When cleavage on the (111) plane of WSi2 (I4/mmm) (C11b structure, cut between atomic planes 0.37 Å apart, with Si outermost on both sides) is calculated with r2SCAN (remark: not checked against measurements), the work of cleavage into two relaxed (1×1) surfaces is 5.08 J/m², the ideal work of separation W_sep to create two unrelaxed surfaces is 5.68 J/m², the critical cleavage stress σc for rigid separation is 41.3 GPa, the crack opening at the maximum of the traction–separation curve is 0.6 Å and the unrelaxed work of separation per bond broken is 0.82 eV.

We ran r2SCAN on brittle cleavage parallel to the (211) crystallographic plane of SrO (Fm-3m) (strontium and oxygen in the top layer of each fracture surface, split between planes spaced 1.05 Å apart) (remark: not checked against measurements; may depend on the slab's thickness) and found that its work of cleavage into two relaxed (1×1) surfaces is 3.05 J/m².

We ran RPBE on rescaled r2SCAN geometries on decohesion at a (111) layer of platinum atoms substituting for rhodium in Rh (Fm-3m) (1 Pt per 4 primitive in-plane unit cells (planar density 4.0 × 10¹⁴ cm⁻²), electrically neutral cell, fracture plane between layers initially 2.19 Å apart) (remark: not checked against measurements; may be of another magnetic state) and found that its relaxed cleavage energy (sum over both faces) is 3.44 J/m².

When (111) cleavage through a layer of interstitial H in Ir (Fm-3m) (1 H per 3 primitive in-plane unit cells (planar density 5.21 × 10¹⁴ cm⁻²), electrically neutral cell, fracture plane between layers initially 2.22 Å apart) is calculated with r2SCAN (remark: not checked against measurements), the relaxed cleavage energy (sum over both faces) is 3.70 J/m².

When brittle cleavage parallel to the (110) crystallographic plane of TaAl3 (I4/mmm) (D0₂₂ type, stepped cleavage path in a 5.42 Å × 8.50 Å in-plane cell) is calculated with PBEsol on rescaled r2SCAN geometries (remark: not checked against measurements), the Griffith work of fracture after relaxation (both fracture surfaces together, lowest-energy structure identified by r2SCAN) is 4.11 J/m².

We ran RPBE on rescaled r2SCAN geometries on cleavage on the (01-12) plane of Sc (P63/mmc) (cut between atomic planes 1.29 Å apart) (remark: not checked against measurements) and found that its work of cleavage into two relaxed (1×1) surfaces is 2.28 J/m², its ideal work of separation W_sep to create two unrelaxed surfaces is 2.40 J/m² and its critical stress σc for rigid cleavage, estimated at the r²SCAN peak-stress opening is 9.96 GPa.

When cleavage through a sheet of As on Mo sites in the (100) plane of Mo (Im-3m) (2.52 As per nm² or 1 per 4 primitive cells of the plane, neutral cell, cut between atomic planes 1.58 Å apart) is calculated with PBEsol on rescaled r2SCAN geometries (remark: not checked against measurements; may be of another magnetic state), the relaxed cleavage energy (sum over both faces) is 6.12 J/m².

We ran RPBE on rescaled r2SCAN geometries on brittle cleavage parallel to the (111) crystallographic plane of CuBe (Pm-3m) (split across an interplanar gap of 0.77 Å, exposing copper on one face and beryllium on the opposite face) (remark: not checked against measurements) and found that its work of cleavage into two relaxed (1×1) surfaces is 3.74 J/m², its ideal work of separation W_sep to create two unrelaxed surfaces is 4.17 J/m² and its critical stress σc for rigid cleavage, estimated at the r²SCAN peak-stress opening is 24.1 GPa.

We ran r2SCAN on brittle cleavage parallel to the (100) crystallographic plane of NiSi2 (Fm-3m) (fluorite type, stepped separation surface, surface cell 5.38 × 5.38 Å) (remark: not checked against measurements) and found that its Griffith work of fracture after relaxation (both fracture surfaces together, lowest-energy structure identified by r2SCAN) is 2.98 J/m².

We ran r2SCAN+rVV10 on r2SCAN geometries on cleavage on the (100) plane of ZnTe (F-43m) (cut between atomic planes 1.53 Å apart, with Zn outermost on one side and Te on the other) (remark: not checked against measurements; the clean faces are a reconstruction, which may need heat to form; may depend on the slab's thickness) and found that its work of cleavage into two relaxed (1×1) surfaces is 2.65 J/m².

When brittle cleavage parallel to the (10-10) crystallographic plane of TaN (P-62m) (ε phase, cleaved between planes 1.50 Å apart, mixed Ta/N termination on one face and Ta termination on the other) is calculated with RPBE on rescaled r2SCAN geometries (remark: not checked against measurements; may be of another magnetic state; may depend on the slab's thickness), the work of cleavage into two relaxed (1×1) surfaces is 5.42 J/m².

When brittle cleavage parallel to the (10-11) crystallographic plane of TiB2 (P6/mmm) (AlB2-type structure, cleaved across a 1.36 Å interplanar gap, B-terminated on both faces) is calculated with r2SCAN (remark: not checked against measurements), the work of cleavage into two relaxed (1×1) surfaces is 6.48 J/m², the ideal work of separation W_sep to create two unrelaxed surfaces is 7.01 J/m², the critical cleavage stress σc for rigid separation is 56.3 GPa, the crack opening at the maximum of the traction–separation curve is 0.52 Å and the unrelaxed work of separation per bond broken is 0.79 eV.

When brittle cleavage parallel to the (001) crystallographic plane of PdSi (Pnma) (structure type: MnP, cell edges: b < a < c, plane spacing at cut: 0.89 Å, termination: Si (both sides)) is calculated with r2SCAN (remark: not checked against measurements), the work of cleavage into two relaxed (1×1) surfaces is 3.40 J/m², the ideal work of separation W_sep to create two unrelaxed surfaces is 3.62 J/m², the critical cleavage stress σc for rigid separation is 24.1 GPa, the crack opening at the maximum of the traction–separation curve is 0.55 Å and the unrelaxed work of separation per bond broken is 0.54 eV.

When brittle cleavage parallel to the (0001) crystallographic plane of Os (P63/mmc) (fracture between adjacent planes of atoms initially 2.16 Å apart) is calculated with RPBE on rescaled r2SCAN geometries (remark: not checked against measurements), the work of cleavage into two relaxed (1×1) surfaces is 5.59 J/m², the ideal work of separation W_sep to create two unrelaxed surfaces is 5.78 J/m² and the critical stress σc for rigid cleavage, estimated at the r²SCAN peak-stress opening is 43.7 GPa.

We ran HSE06 on r2SCAN geometries on brittle cleavage parallel to the (100) crystallographic plane of Si2N2O (Cmc21) (sinoite structure, axes c < b < a, cut through an atomic plane whose atoms are shared between the two sides, O-terminated on both) (remark: not checked against measurements; may depend on the slab's thickness; the clean faces are a reconstruction, which may need heat to form; the slab may have begun to change phase, so it may depend on the thickness) and found that its work of cleavage into two relaxed (1×1) surfaces is 4.37 J/m².

We ran HSE06 on r2SCAN geometries on brittle cleavage parallel to the (211) crystallographic plane of ScN (Fm-3m) (stepped fracture surface, lateral cell size 6.36 Å by 7.79 Å) (remark: not checked against measurements; may depend on the slab's thickness) and found that its Griffith work of fracture after relaxation (both fracture surfaces together, lowest-energy structure identified by r2SCAN) is 5.55 J/m².

When brittle cleavage parallel to the (101) crystallographic plane of Ti2N (P42/mnm) (anti-rutile-type structure, cut between atomic planes 1.05 Å apart, with Ti outermost on both sides) is calculated with PBEsol on rescaled r2SCAN geometries (remark: not checked against measurements), the work of cleavage into two relaxed (1×1) surfaces is 5.59 J/m², the ideal work of separation W_sep to create two unrelaxed surfaces is 6.06 J/m² and the critical stress σc for rigid cleavage, estimated at the r²SCAN peak-stress opening is 39.4 GPa.

We ran r2SCAN on brittle cleavage parallel to the (11-20) crystallographic plane of SiC (P63mc) (4H polytype, interlayer spacing 1.54 Å at the cleavage plane, mixed Si/C termination on both faces) (remark: not checked against measurements) and found that its work of cleavage into two relaxed (1×1) surfaces is 6.09 J/m², its ideal work of separation W_sep to create two unrelaxed surfaces is 7.66 J/m², its critical cleavage stress σc for rigid separation is 58.1 GPa, its crack opening at the maximum of the traction–separation curve is 0.56 Å and its unrelaxed work of separation per bond broken is 3.21 eV.

When cleavage on the (110) plane of Pt2Si (I4/mmm) (cut between atomic planes 1.39 Å apart, with Pt outermost on one side and Si on the other) is calculated with PBEsol on rescaled r2SCAN geometries (remark: not checked against measurements), the work of cleavage into two relaxed (1×1) surfaces is 4.39 J/m², the ideal work of separation W_sep to create two unrelaxed surfaces is 4.59 J/m² and the critical stress σc for rigid cleavage, estimated at the r²SCAN peak-stress opening is 31.7 GPa.

We ran PBEsol on rescaled r2SCAN geometries on brittle cleavage parallel to the (111) crystallographic plane of HfN (Fm-3m) (split across an interplanar gap of 1.31 Å, exposing nitrogen on one face and hafnium on the opposite face) (remark: not checked against measurements; may be of another magnetic state) and found that its work of cleavage into two relaxed (1×1) surfaces is 6.18 J/m², its ideal work of separation W_sep to create two unrelaxed surfaces is 9.55 J/m² and its critical stress σc for rigid cleavage, estimated at the r²SCAN peak-stress opening is 58.0 GPa.

We ran PBEsol on rescaled r2SCAN geometries on cleavage on the (100) plane of CuAu (P4/mmm) (L10 structure, cut between atomic planes 2.01 Å apart, with Cu and Au outermost on both sides) (remark: not checked against measurements) and found that its work of cleavage into two relaxed (1×1) surfaces is 2.85 J/m², its ideal work of separation W_sep to create two unrelaxed surfaces is 2.88 J/m² and its critical stress σc for rigid cleavage, estimated at the r²SCAN peak-stress opening is 20.9 GPa.

When cleavage on the (10-11) plane of Bi (R-3m) (A7 structure, with a stepped cut in a cell of 9.06 × 9.80 Å at 62°) is calculated with r2SCAN (remark: not checked against measurements; may depend on the slab's thickness), the Griffith work of fracture after relaxation (both fracture surfaces together, lowest-energy structure identified by r2SCAN) is 0.895 J/m².